| crystal | symmetry | case | theory | calculated least direct gap [eV] |
|---|---|---|---|---|
| Ag2KS4Sb | I-42m | at the r2SCAN+rVV10 geometry | CAM-B3LYP | 4.85 |